Calculated properties

## O-deficient site (V_O) with 2 H added, close to the a-HfO2/a-SiO2 interface, 1.2 Å from interface 1 on the amorphous HfO2 side
r²SCAN results
remark: one site in one model; a metastable level in HSE06; a nearby site is lower; a lower state of another sort isn't counted; the same calculation in HSE06 missed its lab check
thermodynamic charge-state transition energy (+2/+1) measured from the valence band top of amorphous HfO2: 3.70 eV
thermodynamic charge-state transition energy (+1/0) measured from the valence band top of amorphous HfO2: 1.47 eV